Computed values

r²SCAN gives Zr4Cu3PdAl4 (space group P2/m) an avg. distance from Cu to its 6 NNs of 2.588 angstrom and an avg. distance from Pd to its 6 NNs of 2.600 angstrom.